| Crystal | Space group | Theory | Density [g/cm³] | Energy above competing phases [meV/atom] | States at Fermi level [per eV per atom] |
|---|---|---|---|---|---|
| ScTiN₂ | R3̄m | PBEsol | 4.98 | -6 | 0.32 |